First-principles data

The reaction H* + H* → H2(g) (recombinative desorption) at two top atoms that face each other across a trough (Ga-H and N-H) on otherwise bare GaN(10-10) (1.32 nm² slab cell) was studied in ωB97M-V//r2SCAN+rVV10 (remark: r2SCAN+rVV10 missed its lab check on barriers), where its activation energy equals 1.61 eV, its backward barrier from the adsorbed products equals 0.27 eV and its overall activation energy, largest rise from any state to a later one, with desorption included equals 1.61 eV.
Within rev-vdW-DF2, the reaction MoCp2Cl2(g) + 2 Al(CH3)3(g) → Mo(s) + 2 Al(CH3)2Cl(g) + 2 CpH(g) + 1/2 CH3CCH(g) + 1/2 CH4(g) (remark: this method missed its lab check, putting depositions too far uphill) is found to have a reaction energy (electronic) of -0.11 eV, a free energy of reaction, ΔG_r, at 200 °C and a partial pressure of 1 bar for each gas of -1.73 eV, a free energy of reaction, ΔG_r, at 300 °C and a partial pressure of 1 bar for each gas of -2.04 eV and a free energy of reaction, ΔG_r, at 400 °C and a partial pressure of 1 bar for each gas of -2.35 eV.